Computed values

Compound  Symmetry  Case  Functional  Remark  Result
the aqueous conversion of [WO(C6H4O2)(C6H5O2)(OH)] (distorted octahedral, singlet, ligand bound by 3 phenolic O and 1 phenolic OH, protonated at coordinated phenolic O) to [WO(C6H4O2)(C6H5O2)(OH)(H2O)] (octahedral, singlet, ligand bound by 3 phenolic O, protonated at phenolic O)  -  balanced by liquid water; ligand, in any protonation state: catecholate  ωB97M-V/SMD//B3LYP-D4 with no outer waters  not checked against measurements  ΔG⦵ at 25 °C 12.8 kJ/mol
(La, F) co-doped rutile TiO<sub>2</sub> with 1 La replacing Ti and 1 F replacing O in 16 formula units  -  lowest arrangement found, stress-free, space group Cm, the ideal rutile cell's axes a ≤ b, single domain at 0 K and fixed strain  r2SCAN+rVV10 with PBEsol's Born charges and ε∞  this method missed its lab check; the rutile cell is partly reconstructed; the rutile cell can't hold a distortion that may lower it; the cell is polar, so this may be a frozen ferroelectric's response; undoped rutile TiO2 comes out much too soft  mean static dielectric constant ε<sub>0</sub> 168; static dielectric tensor component ε<sub>aa</sub> 146; b-axis static k value 147; static dielectric tensor component ε<sub>cc</sub> 212
the reaction TiCp2* → Ti(Cp)* + (Cp)* on Si-terminated C54-TiSi2(111)  -  -  harmonic transition-state theory on RPBE//rev-vdW-DF2  the surface itself rearranges; DFT didn't follow the whole path  log10 of the reverse rate coefficient in s⁻¹ per surface site at 300 °C, for unit coverages of the reacting species -2.9
polar o-ZrO<sub>2</sub> co-doped on the cation sublattice with Y (6.25%) and Ta (6.25%)  -  (001) film at 0% biaxial strain, one quasi-random Zr28Y2Ta2O64 cell, uniform polarization reversal with the polar and spacer layers swapping roles  r2SCAN meta-GGA  the same calculation in r2SCAN+rVV10 missed its lab check; real films switch at far lower fields  theoretical intrinsic coercivity from the steepest slope of the polarization-reversal path, forward 8.7 MV/cm; intrinsic coercive field for backward switching, from the steepest slope of the energy path 8.8 MV/cm
reduced-density amorphous InGaZnO<sub>4</sub> (ρ = 4.75 g cm⁻³)  -  O atom (bonded to 1 In, 1 Ga and 1 Zn; 2.34 Å from the defect) at interstitial H (charge -1; as a hydroxyl; nearest metals Zn at 2.3 Å, In at 2.6 Å, In at 2.7 Å, In at 2.8 Å and Ga at 2.9 Å)  r2SCAN meta-GGA  not checked against measurements; a learned potential made the glass; metals trap two of the electrons, and in HSE06 such forms are almost never as stable as charge +1; includes a lasting rearrangement of the glass; without the cell's charged background, about 0.2 eV higher per unit of positive charge; with the core hole its sign may differ  initial-state O 1s core-level binding energy shift relative to the O average in the defect-free film -0.16 eV; initial-state O 1s core-level binding energy shift relative to the same atom in the defect-free structure -0.07 eV
cleavage of cyclo[C(CH<sub>2</sub>CH<sub>3</sub>)(SiH<sub>2</sub>)CHCHCHCH]* into (EtCp)* and SiH<sub>2</sub>* on the Ru/Si-terminated (110) facet of RuSi (structure type CsCl)  -  -  RPBE//rev-vdW-DF2  not checked against measurements  reaction energy for separately adsorbed reactants and products 0.38 eV
monoclinic HfO<sub>2</sub>  -  P diffusing interstitially, path: the lowest for long-range travel within one plane, charge -1  HSE06 hybrid DFT  not checked against measurements  migration energy barrier 1.48 eV; ΔV<sub>m</sub> (> 0 if the migration barrier rises under compression) 13.7 Å^3; strain derivative of the migration barrier for biaxial strain in the (001) plane (tensile positive) -125 meV/%; strain sensitivity of the diffusion (migration) barrier, ∂E<sub>m</sub>/∂ε, uniaxial stress along [100], tension positive -152 meV/%
gaseous WOI  -  name: iodooxotungsten  ωB97M-V//ωB97X-D3(BJ)  not checked against measurements  vertical IE 8.66 eV; AIE 8.24 eV
hydroxylated monoclinic ZrO<sub>2</sub> (-111) facet with 4.5 μ-OH groups per nm²  -  C atom (in C4H13N2OZr; bonded to 3 H and N; one of 4 alike) of the adsorbed product of the step O-Zr(NMe2)3* + H2O → O-Zr(NMe2)2(OH)* + HNMe2 (earlier: Zr(NMe2)4 binds at O-H and loses NMe2 as HNMe2), coverage 0.75 per nm²  r2SCAN+rVV10  the product may have lower forms  smallest bonded C–H distance 1.09 angstrom; max. C-H bond distance 1.10 angstrom; C-N bond distance 1.46 angstrom; z coordinate relative to the highest non-hydrogen atom of the slab without adsorbate 1.7 angstrom
formation of W(CH<sub>3</sub>O)(OH)Cl<sub>2</sub> from WO<sub>2</sub>Cl<sub>2</sub> and CH<sub>4</sub> via gas-phase addition  -  -  CCSD(T)//ωB97X-D3(BJ)  not checked against measurements; strong spin-orbit coupling is left out; its basis overbinds saddles with such heavy atoms, so the barrier is probably too low  enthalpy barrier at 298 K with respect to the free reactants on the singlet potential energy surface 374.5 kJ/mol
otherwise bare Si<sub>0.5</sub>Ge<sub>0.5</sub>(001)-2×1 surface, biaxially strained by −2.0% to match the in-plane lattice of Si  -  reaction H* + H* → H2(g) (recombinative desorption) at the two atoms of one dimer (Ge-H and Ge-H), 2.36 nm² cell  transition-state theory on HSE06-D3(BJ)//r2SCAN+rVV10  r2SCAN+rVV10 missed its lab check on barriers; a higher saddle may lie on the way; one random arrangement of the alloy; other bonds change too; the surface rearranged as it relaxed  log10 of k in 1/s for the activated step at a temperature of 400 °C -0.8; log10 of k in 1/s for the activated step at a temperature of 600 °C 2.6; log10 of k in 1/s for the activated step at a temperature of 800 °C 4.7; log10 of k in 1/s for the activated step at a temperature of 1000 °C 6.1
Cu diffusion along the symmetric tilt grain boundary of hcp Ru with boundary plane (10-13) and tilt axis [1-210]  -  -  DFT (PBEsol)  the same calculation in r2SCAN missed its lab check  ΔE<sub>sub</sub> of Cu relative to the most stable Cu state there 0.00 eV; energy of the Cu_Ru–V_Ru pair relative to the most stable Cu state there 2.12 eV
gaseous IrF2  -  name: iridium difluoride  B2GP-PLYP-D3(BJ)//ωB97X-D3(BJ)  not checked against measurements  vertical IE 10.62 eV; AIE 10.56 eV; adiabatic electron affinity 2.72 eV
monoclinic (P21/c) ZrO2 with Gd on 3.12% of the cation sites, Sc on 3.12% of the cation sites and compensating vacancies on 1.56% of the O sites  -  stress-free, one quasi-random Zr30GdScO63 cell  r2SCAN+rVV10  -  effective coordination number of Gd 6.7; mean bond length around Gd 2.283 angstrom; effective coordination number of Zr 6.7; mean bond length around Zr 2.141 angstrom; effective coordination number of Sc 5.9; mean bond length around Sc 2.114 angstrom
single Cr atom on freestanding 1T-HfSe<sub>2</sub> monolayer with one Se vacancy in the top Se layer  -  -  r2SCAN+rVV10  this method missed its lab check  adsorption energy at the most stable site, relative to the isolated atom (positive = bound) 2.45 eV; lowest-energy-site energy with respect to bulk chromium 1.30 eV; lowest-energy-site energy with respect to an adatom on the pristine monolayer -0.27 eV
Sn adatom on a freestanding 2H-WSe<sub>2</sub> monolayer  -  -  HSE06 hybrid DFT  such values missed their lab check  (2+/+) CTL above the VBM -0.29 eV; (2+/+) CTL below the CBM 2.37 eV; vacuum-referenced (+2/+1) charge transition level -5.77 eV; (+/0) CTL above the VBM 0.71 eV; donor ionization energy (+/0) 1.36 eV; vacuum-referenced (+1/0) charge transition level -4.76 eV
an extra Ca atom in hydrogenated amorphous silicon nitride (SiN:H) with 20% H  -  charge 0, mean over cells  HSE06 on r2SCAN geometries  not checked against measurements; the glass is a bond-switching model; the guest binds to a flaw of the glass in some cells; a lower path may be missing  migration barrier over 10 Å from the lowest-energy site 2.50 eV
the reaction TaBr5* + AlH3* → AlH3Br* + TaBr4* on Al-terminated Al3Ta(110)  -  -  harmonic transition-state theory on rev-vdW-DF2  this method missed its lab check on barriers  lg(k<sub>f</sub>/s⁻¹) at 200 °C, site-normalised, unit coverages 4.3; lg(k<sub>f</sub>/s⁻¹) at 300 °C, site-normalised, unit coverages 5.8; lg(k<sub>f</sub>/s⁻¹) at 400 °C, site-normalised, unit coverages 6.9; log10 of the reverse rate coefficient in s⁻¹ per surface site at 300 °C, for unit coverages of the reacting species -4.1
the reaction Al(CH3)Cl* → AlCl* + CH3* on Al/Rh-terminated RhAl(110)  -  -  harmonic transition-state theory on optB88-vdW//rev-vdW-DF2  the same calculation in rev-vdW-DF2 missed its lab check on barriers  log₁₀ of the forward rate constant k<sub>f</sub> (s⁻¹) at 200 °C 6.5; log₁₀ of the forward rate constant k<sub>f</sub> (s⁻¹) at 300 °C 7.4; log₁₀ of the forward rate constant k<sub>f</sub> (s⁻¹) at 400 °C 8.0; log10 of the reverse rate coefficient in s⁻¹ per surface site at 300 °C, for unit coverages of the reacting species 9.3
gas-phase reaction Rh(Me-amd)(cod) + H2 → RhH(cod) + HMe-amd  -  Me-amd: N,N'-dimethylacetamidinato, cod: 1,5-cyclooctadiene  ωB97M(2)//PBE0-D3(BJ)  not checked against measurements; the saddle lies below the separated products; oxidative addition wasn't searched  Δ‡H (one step, 298 K, from separated reactants) 74.9 kJ/mol
β-Ga<sub>2</sub>O<sub>3</sub>  -  C in an interstitial position, net spin 0 μB at charge +2 and 1 μB at charge +1  HISS  one charge is never the lowest (negative U); such values missed their lab check  Franck–Condon energy E<sub>FC</sub> in final charge state +2, from the ground-state geometry of initial charge state +1 1.57 eV; S<sub>HR</sub> in charge state +2, from the geometry of charge state +1 33; effective phonon energy ħΩ in charge state +2, along the +2/+1 configuration coordinate 43 meV; effective phonon energy ħΩ in charge state +1, along the +2/+1 configuration coordinate 44 meV
bond scission of adsorbed W(CH<sub>3</sub>)<sub>2</sub> that gives W(CH<sub>2</sub>)(CH<sub>3</sub>)* and H* on tungsten (110)  -  -  optB88-vdW//rev-vdW-DF2  this method puts whole depositions too far uphill  reaction energy for separately adsorbed reactants and products -0.07 eV
C segregated to the Ir(111)/Ru(0001) coherent interface  -  one solute atom per 0.77 nm², matched at 1:1 surface cells, rotated by 0°, Ru strained by 0.5% and 0.5%  RPBE  the same calculation in r2SCAN missed its lab check; an idealized interface, with no sites tried inside the Ru; the conductor would break within itself first  Rice-Wang embrittlement energy per solute atom, signed negative for embrittlers and positive for cohesion enhancers, solute ending up on the Ru fracture surface -2.02 eV
AlN  No. 186  ordered alloy with scandium at a site fraction x = 1/8 on the aluminum sublattice, wurtzite structure, neutral Al7ScN8 cell of symmetry P3m1, in tension along [0001], other stresses relaxed  HSE06 on r2SCAN geometries  on a coarse k-mesh that may miss the band edges  band gap at the r2SCAN peak stress (highest occupied to lowest unoccupied level, zero if the solute adds carriers) 3.91 eV
β-Si<sub>3</sub>N<sub>4</sub>  -  P replacing Si complexed with the N vacancy, charge +2, on the N site with 3 Si at 1.73 to 1.74 Å, atom: P with 3 N at 1.68 to 1.72 Å, part of the defect  r2SCAN meta-GGA  the vacancy's electrons may be shared out unevenly  ground-state Bader charge of P 2.26 e
wurtzite GaN  No. 186  Ni in an interstitial position, charge +2, spin 1, about C3v symmetry, nucleus: Ga with 4 N at 1.93 to 2.01 Å, 4.07 Å from the atom with the most spin, mean of 3 alike  r2SCAN on HSE06 geometries  -  ⁶⁹Ga quadrupole coupling constant 21.9 MHz; N↑ − N↓ in the atom's Voronoi cell 0.017 electrons
the gas-phase dissociation FeI2(CO)⁻ → FeI(CO)⁻ + I  -  -  ωB97M-V//ωB97X-D3(BJ)  not checked against measurements; spin-contaminated  reaction energy for dissociation at 0 K 3.51 eV
a Si dangling bond (backed by two Ge and one O) near the interface of HfO2/SiO2 on Si0.75Ge0.25(001) strained to Si  -  0.4 Å into the Si0.75Ge0.25 from interface 4, the lower (001) face of Si0.75Ge0.25 against SiO2, total charge 0, reaction: Si-H + H2O → Si-OH + H2  r2SCAN+rVV10 + transition-state theory with a kT/h prefactor  one path at one site in one model; the products have a lower arrangement; not checked against measurements  log10 k_−1 (k_−1 in s⁻¹, reverse step, ZPE-corrected) at 125 °C -5.0; log10 k_−1 (k_−1 in s⁻¹, reverse step, ZPE-corrected) at 400 °C 2.6
isolated neutral Ag–Pt atom pair  -  lowest electronic state found, relative to the separate atoms  scalar-relativistic ωB97M-V  not checked against measurements; lacks spin-orbit coupling, which matters here  potential energy of interaction with the atoms 1.1 Å apart 178.8 eV; potential energy of interaction with the atoms 1.2 Å apart 115.6 eV; potential energy of interaction with the atoms 1.3 Å apart 74.61 eV; potential energy of interaction with the atoms 1.4 Å apart 47.88 eV; potential energy of interaction with the atoms 1.5 Å apart 30.50 eV; potential energy of interaction with the atoms 1.6 Å apart 19.07 eV
isolated neutral F–Hf atom pair  -  lowest electronic state found, head-on collision, by centre-of-mass energy  scalar-relativistic r2SCAN  not checked against measurements; lacks spin-orbit coupling, which matters here  closest-approach distance at 1 eV 1.381 angstrom; closest-approach distance at 3 eV 1.345 angstrom; closest-approach distance at 10 eV 1.253 angstrom; closest-approach distance at 30 eV 1.102 angstrom; closest-approach distance at 100 eV 0.885 angstrom
p-OSG (SiCOH) with 2 CH3 per 3 Si (cell composition Si<sub>27</sub>C<sub>18</sub>O<sub>45</sub>H<sub>54</sub>)  -  one Xe atom  transition-state theory on r2SCAN on r2SCAN+rVV10 geometries  not checked against measurements; the glass is a bond-switching model; uncertain by an order of magnitude or more; a real film may be far more permeable; in some cells the gas only turns or shifts at the saddle, or one of the path's saddles is unconfirmed, so the barrier may be too low, or the top is approximate, as no saddle converged  log10 of the permeation coefficient in mol/(m·s·Pa) (low-pressure limit, 25 °C, median of 5 cells) -15.6; log10 of the permeation coefficient in mol/(m·s·Pa) (low-pressure limit, 200 °C, median of 5 cells) -14.9; log10 of the permeation coefficient in mol/(m·s·Pa) (low-pressure limit, 400 °C, median of 5 cells) -14.5
Mo  No. 229  Li at a substitutional site  RPBE on r2SCAN geometries  not checked against measurements  impurity formation energy of Li with μ_Li = E<sub>bulk</sub>(Li) 1.10 eV